Calculated properties

When Cs2KMoF6 (Fm-3m, No. 225) is calculated with DFT-r2SCAN, the volume is 19.5 Å³/atom.